Calculations on Ti₃SiO₈ in #12 ((001) in-plane biaxial strain of -0.8%) with GFN1-xTB (tight binding) yield a hole mass (harmonic mean over directions) of 1.010 m_e, an energy relative to the unstrained cell of 1.214 meV/atom and a mean in-plane stress, positive in tension of -2.731 GPa.